First-principles data

[transition-state theory on r2SCAN+rVV10] amorphous RuO₂ film on Ru(0001) bearing 3.8 OH/nm² (model of the native oxide on Ru), TiCl4 adsorbed, 1.57 nm² cell (remark: not checked against measurements; a structure isn't fully relaxed; one patch of a glass that a learned potential made; the reference surface relaxed to a lower form): Arrhenius activation energy of molecular desorption (250 °C) = 2.11 eV, log10 of the prefactor of molecular desorption in s⁻¹ (250 °C) = 17.2, log10 of the rate constant of molecular desorption in s⁻¹ (150 °C) = -8.0, log10 of the rate constant of molecular desorption in s⁻¹ (250 °C) = -3.1, log10 of the rate constant of molecular desorption in s⁻¹ (350 °C) = 0.1, log10 of the rate constant of molecular desorption in s⁻¹ (450 °C) = 2.4